| Crystal | Symmetry | System | Functional | Remark | Result |
|---|---|---|---|---|---|
| AlH2(EtCp) adsorbed on Al-terminated NiAl(100) | - | - | optB88-vdW//rev-vdW-DF2 | the same calculation in rev-vdW-DF2 missed its lab check; an adsorbate's ring lies on the surface, and has nearly left its metal | binding energy to the surface (negative if bound) -3.52 eV; formation energy with Al(s), CH₄(g) and H₂(g) as reference states 4.02 eV |
| (111)-oriented polar orthorhombic Hf₀.₅Zr₀.₅O₂ (space group Pca2_1) between short-circuited (0001)-oriented ruthenium electrodes | - | 6 cation planes thick, ordered alloy, hcp Ru strained to fit the film, abrupt single-domain model, polarization counted from cubic fluorite, with Nb in place of the metal of the electrode's first plane at its top interface, polarized toward the top interface | RPBE on r²SCAN+rVV10 geometries | the same calculation in HSE06 missed its lab check; the film became distorted at an interface | electron Schottky barrier height with polarization pointing away from the interface 1.58 eV; φBn at the interface where P points from the film into the electrode 1.08 eV; hole injection barrier at the electrode from which the polarization points away 2.56 eV; Φp (P pointing toward the interface) 3.05 eV |
| gas-phase abstraction Ir(MeCp)(chd) + O → Ir(cyclo[CH2CHCHCHCHCH])(MeCp) + OH | - | chd: 1,3-cyclohexadiene | r²SCAN-D4//ωB97X-D3(BJ) | the same calculation in ωB97M-V missed its lab check on transition metals' reaction enthalpies | ΔrH(298 K) -82.4 kJ/mol |
| noncentrosymmetric orthorhombic Pca2₁ polymorph of ZrO₂ | - | (011) film at -3% biaxial strain, lowest unconstrained path found for polarization reversal in 32 formula units | DFT-PBEsol | not checked against measurements; the path passes a structure below both polar states | barrier height for polarization switching 8.6 meV per formula unit |
| In-Zn-O in the amorphous phase (In:Zn at. ratio 1:1) | - | O atom (neighbours Zn at 1.96 Å (which has 4 O), In at 2.09 Å (4 O), In at 2.14 Å (6 O), Zn at 2.22 Å (5 O)), defect-free, quenched sample 5, 1 eV broadening, energy scale calibrated to ZnO's measured peak | r²SCAN with half a core hole | such values missed their lab check; a learned potential made the glass | rising-edge energy at 0.25 Mb in the O K-edge absorption spectrum 531.13 eV; normalized first moment of the O K-edge XAS spectrum over 528–548 eV 538.54 eV; O K-edge XANES peak energy (peak 1 of 5) 535.0 eV; E_peak (O K-edge XAS, 2nd of 5 peaks) 536.7 eV; O K-edge absorption peak energy (3rd of 5 peaks) 538.2 eV; energy position of peak 4 of 5 in the O K-edge X-ray absorption near-edge structure 540.3 eV |
| GaAs (gallium(III) arsenide) | - | O dopant on an As site paired with an As vacancy (O_As–V_As), net spin 1 μB at charge +1 and 0 μB at charge 0, in a metastable form at charge +1 | r²SCAN + one-dimensional multiphonon theory with HSE06 coupling | one charge is never the lowest (negative U); one vibration describes it poorly; from an extrapolated curve; such values missed their lab check badly, and real capture can be far faster | direct nonradiative multiphonon hole capture cross section at room temperature, initial charge state 0 1.3e-15 cm² |
| the aqueous cleavage of the Si-Si bond of Si(OH)3-SiH2F (a cluster model of silicon) by HF | - | 3 further explicit waters, etchant at 1 mol/L, associative path | ωB97M-V/SMD//B3LYP-D4 | this method missed its lab check | ΔG(separated reactants → product complex) at 25 °C -126.7 kJ/mol |
| adsorbate-free Ni(111) | - | surface Ni atom (bonded to H and 9 Ni; level with the adsorbate-free surface's top heavy atom; one of 4 alike) beside the adsorbed product of the step H2 → H* + H* (H2 dissociates at a bond to H), coverage 1.20 per nm² | r²SCAN on r²SCAN+rVV10 geometries | the product may have lower forms | ground-state Bader charge of Ni 0.04 e; Bader charge on Ni in the core-hole state, including the charge of the hole 0.20 e; ground-state local spin moment of Ni 0.62 μB; local spin moment of Ni in the presence of the core hole -0.04 μB |
| In-Zn-O in the amorphous phase (In:Zn at. ratio 1:3) | - | Zn atom (neighbours O at 1.96, 1.99 and 2.04 Å; nearest metal Zn at 2.79 Å; 5.29 Å from the defect) with the most spin in its sphere at an O vacancy holding one H (charge 0; as H on metal; the missing O was bonded to 4 Zn; nearest metals Zn at 1.9 Å, Zn at 2.1 Å, Zn at 2.1 Å, Zn at 2.7 Å and Zn at 3.3 Å) | HSE06 on r²SCAN geometries | not checked against measurements; a learned potential made the glass; the structure isn't a minimum in HSE06; it may ionize in a larger cell; the isotropic part lacks core polarization; this form is never the stable one in HSE06 | contact hyperfine coupling to the Zn-67 nucleus 433 MHz; principal ⁶⁷Zn hyperfine coupling constant of smallest magnitude 422 MHz; ⁶⁷Zn hyperfine coupling Ayy (intermediate-magnitude principal value) 423 MHz; ⁶⁷Zn hyperfine coupling Azz (largest-magnitude principal value) 454 MHz |
| rutile-phase TiO₂ containing 1 Er in place of Ti and 1 F in place of O per 16 formula units | - | lowest arrangement found, stress-free, space group Cm, the ideal rutile cell's axes a ≤ b | DFT-PBEsol | not checked against measurements; the rutile cell can't hold a distortion that may lower it | lattice parameter along the a axis 4.622 angstrom; unit cell parameter b 4.622 angstrom; c 2.976 angstrom; V/Z 31.79 Å³; max(abs(α − 90°), abs(β − 90°), abs(γ − 90°)) 0.1 ° |
| a free-standing (112) film of 8 cation layers cut from tetragonal (P42/nmc) Hf0.5Zr0.5O2 | - | indexed on a 3.6 × 3.6 × 5.2 Å cell, Hf and Zr in alternate planes, with 2 H2O taken up on each face per 37 Å² cell | PBEsol on r²SCAN+rVV10 geometries | the same calculation in r2SCAN+rVV10 missed its lab check; it may have no barrier to the lower form; only metastable | surface energy σ (mean of both faces, relative to the crystal and free H2O at 0 K) 0.15 J m-2 |
| AlN (aluminum nitride) | - | Mn dopant on an Al site (Mn_Al), charge +1, spin 3/2, about Cs symmetry, nucleus: Al with 4 N at 1.87 to 1.94 Å, 3.11 Å from the atom with the most spin, mean of 2 alike | DD-PBE0 on HSE06 geometries | the isotropic part lacks core polarization | ²⁷Al isotropic hyperfine coupling constant 6.45 MHz; b(²⁷Al) = (A∥ − A_iso)/2 0.92 MHz |
| the reaction NH3* → NH2* + H* on Rh(211) precovered with 9.4 NH per nm² | - | 1.07 nm² cell | rev-vdW-DF2 | - | N–H distance in the transition state, breaking bond 1.91 angstrom; imaginary frequency of the transition state (magnitude, rigid slab) 196 cm^-1; total net Bader charge of the adsorbed species in the TS geometry -0.24 e; ZPE difference between transition state and initial state -0.15 eV |
| substitutional In on the Si site near the a-SiO₂/a-InGaZnO₄ interface, model 2 | - | 3.0 Å into the amorphous SiO2 from interface 1, at a site bonded to 4 O | hybrid DFT (HSE06) | one site in one model; involves a charge at which the stack's own anions bond to each other; this method missed its lab check | Fermi level above the amorphous InGaZnO₄ VBM at which charge states +1 and -1 have equal formation energy 0.93 eV; E_CBM(a-InGaZnO₄) − ε(+1/-1) 1.70 eV; Fermi level above the amorphous SiO₂ VBM at which charge states +1 and -1 have equal formation energy 2.24 eV; E_CBM(a-SiO₂) − ε(+1/-1) 5.24 eV |
| MgO (magnesia) | - | Tc dopant on a Mg site (Tc_Mg), charge 0, spin 1/2, about D4h symmetry, nucleus: Tc with 6 O at 2.15 to 2.21 Å, part of the defect and with the most spin | hybrid DFT (HSE06) | transition-metal guests' couplings missed their lab check; the orbital term is left out, and may be large | A_iso(⁹⁹Tc) -361 MHz; technetium-99 anisotropic hyperfine coupling b (A∥ = a + 2b) -132 MHz |
| monoclinic hafnia | - | F dopant on an O site paired with a La dopant on a Hf site (F_O–La_Hf), charge -1, spin 1/2, on the O site with 3 Hf at a mean 2.08 Å, about C1 symmetry, nucleus: Hf with 7 O at 2.07 to 2.25 Å, 3.17 Å from the atom with the most spin | DD-PBE0 on HSE06 geometries | hardly checked against measurements for such a metal; this charge is never the stable one; the orbital term is left out, and may be large; the isotropic part lacks core polarization | ¹⁷⁷Hf isotropic hyperfine parameter a_iso -18.3 MHz; axial part (A∥ − A_iso)/2 of the ¹⁷⁷Hf hyperfine tensor 6.54 MHz |
| bare Ge(100), with buckled dimers (p(2×2)) | - | reaction N2H4 → NHNH2* + H* (dissociative adsorption), 1.28 nm² cell | HSE06-D3(BJ)//r²SCAN+rVV10 | not checked against measurements | ΔE_ads before reaction (negative if bound) -1.37 eV; reaction energy relative to the separated reactants -0.88 eV; reaction energy for the lowest-energy site found, from separated reactants to product -1.30 eV |
| Si(100)-(2×1), with one F on each dimer atom | - | one impact of a neutral 75 eV Ar atom, incident along the normal, on a line that passes 1.31 Å from Si 2.5 Å below the top and 0.63 Å from Si 3.9 Å below the top, slab at 0 K, depths below the host's highest atom, negative above it | r²SCAN molecular dynamics | one trajectory, not a mean | instantaneous projectile kinetic energy (t = 550.6 fs) 0.08 eV |
| GaN (gallium(III) nitride) | - | Fe dopant on a Ga site paired with a Li interstitial defect (Fe_Ga–Liᵢ), charge +1, spin 5/2, about Cs symmetry, nucleus: Ga with 4 N at 1.94 to 1.95 Å, 3.2 Å from the atom with the most spin, mean of 2 alike | DD-PBE0 on HSE06 geometries | - | e²qQ/h for ⁶⁹Ga -2.59 MHz; Voronoi atomic spin population ρ 0.010 electrons |
| SiO₂(101) (α-cristobalite, 4.9 single silanols/nm²) | - | band of the C-C stretch of CH3 bonded to C (mixed with the rock of CH3 bonded to C; the 2nd highest in wavenumber of 3 such; one mode per cell) at the reacting site after the step O-H* + Mo(NtBu)2(NMe2)2 → O-Mo(NtBu)2(NMe2)* + HNMe2, 1.6 nm² cell | rev-vdW-DF2 | not checked against measurements; the product may have lower forms | out-of-plane IR intensity per cell 0.1 km/mol |
| Si₂CN₄ (silicon carbodiimide nitride) | Aea2 | Rh dopant on a C site (Rh_C) | r²SCAN with HSE06 band edges | a further charge may be stable; a charge may not be stable; the carriers may be the host's own | lowest value of q among the stable charge states -4 e |
| oxidation of the Si–H bond in the silicon cluster model SiH(SiH₃)₂–H by aqueous H₂O₂ | - | 4 further explicit waters, etchant at 1 mol/L, multistep oxidation | r²SCAN-D4/SMD//B3LYP-D4 | this method missed its lab check; the change with temperature is unreliable | log10 k (Eyring, per bond, k in s⁻¹, 80 °C, 1 M etchant) -3.5 |
| hydroxylated α-Al2O3(0001), with 15.3 bridging OH per nm² | - | Al atom (in C4H10AlO4; bonded to 2 O, and to 3 O of the surface) of the adsorbed product of the step O-AlMe(OiPr)* + O3 → O-Al(OiPr)(OOOMe)* (earlier: AlMe2(OiPr) monomer binds at O-H and loses Me as CH4), coverage 0.73 per nm² | PBEsol ΔSCF on r²SCAN+rVV10 geometries | its lab check passed, but had no case like this; the product may have lower forms | XPS chemical shift of Al 2p3/2 from the substrate component 0.36 eV |
| In in place of Al at the 180° domain wall on (21-30) in wurtzite AlN | - | an IDB* with a kink every 2½ cells, whose step moves those kinks, charge 0, one defect per 123 Å² of wall | HSE06 on r²SCAN+rVV10 geometries | not checked against measurements | Eb to the domain wall (positive if attractive) 0.024 eV; abs(E_domain 1 − E_domain 2) of the defect 0.000 eV |
| wurtzite-phase Al₀.₆₇Sc₀.₃₃N (0001) layer between two grounded Ru (0001) contacts | - | 8 cation planes thick, ordered alloy with zigzag chains of the rarer cation, hcp Ru strained to fit the film, abrupt single-domain model, with 1/3 N removed for each outermost cation at its top interface, polarized toward the top interface, planes counted from the interface that the polarization points away from | r²SCAN+rVV10 | not checked against measurements | DOS at the Fermi level in cation layer 7 0.019 per eV per cation; DOS at the Fermi level in cation layer 8 0.084 per eV per cation |
| In-Zn-O in the amorphous phase (In:Zn at. ratio 2:1) | - | O atom (bonded to 4 In; 3.99 Å from the defect) at an O vacancy (charge +2; the missing O was bonded to 3 In and 1 Zn; nearest metals In at 2.3 Å, In at 2.5 Å, In at 2.6 Å, In at 2.8 Å and Zn at 2.9 Å) | DFT (r2SCAN) | such values missed their lab check; a learned potential made the glass; includes a lasting rearrangement of the glass | NQCC C_Q for ¹⁷O -3.15 MHz; EFG asymmetry parameter η 0.69 |
| solid C4H10BCl3O (SMILES CC[O+](CC)[B-](Cl)(Cl)Cl) | - | molecular crystal, space group Pbcn, 8 formula units per primitive cell | r²SCAN+rVV10//rev-vdW-DF2 | the same calculation in rev-vdW-DF2 missed its lab check on differences between like compounds; melting and decomposition are ignored | log10 of the vapor pressure in Pa at 25 °C -1.5; log10 of the vapor pressure in Pa at 50 °C -0.2; log10 of the vapor pressure in Pa at 100 °C 1.8; log10 of the vapor pressure in Pa at 150 °C 3.4; sublimation temperature T_sub at a vapour pressure of 1 mmHg 382 K |
| In-Ga-O in the amorphous phase (In:Ga at. ratio 2:1) | - | In atom (bonded to 5 O at 2.04 to 2.28 Å), defect-free, quenched sample 8 | r²SCAN with semicore states | such values missed their lab check, which had only other elements; a learned potential made the glass | quadrupole coupling constant C_Q of ¹¹⁵In -209 MHz |
| interstitial H in amorphous In-Sn-Zn oxide (In:Sn:Zn = 4:1:1) | - | 150-atom sample no. 6 | HSE06 (relaxed in HSE06) | a learned potential made the glass; the activation energy is too high, to judge by measurements on In-Ga-Zn oxides | Em (long-range, from the deepest site), q = +1 1.57 eV |
| Si2N2O | Cmc21 | vanadium (V, which isn't a vacancy) on Si's site, net spin 1 μB at charge 0 and 2 μB at charge -1 | HISS | such values missed their lab check | vertical PL energy, conduction band electron captured by the defect at q = 0 2.97 eV; vertical electron photoionization energy of the defect in charge state -1 5.03 eV; photon energy of vertical emission on hole capture at charge -1, if radiative 2.40 eV; vertical optical ionization energy, hole to the valence band, initial charge state 0 4.46 eV |
| reaction RuCl₄* + H* → RuCl₃* + HCl* on Ru(0001) precovered with 11.8 H per nm² | - | 1.02 nm² cell | rev-vdW-DF2 | this method missed its lab check on clean surfaces' barriers; the barrier may be too high, as the path starts above the reactants' lowest state; the barrier may be too low, as DFT didn't follow the whole path; DFT didn't follow the whole path | activation energy relative to the separately adsorbed reactants 2.25 eV |
| reaction Ti(C6H6)* → Ti(cyclo[CCHCHCHCHCH])* + H* on Si/Ti-terminated Ti5Si3(0001) | - | - | rev-vdW-DF2 | this method puts whole depositions too far uphill; the program warned about an electronic state | energy change of the surface reaction, each species adsorbed on its own -0.80 eV |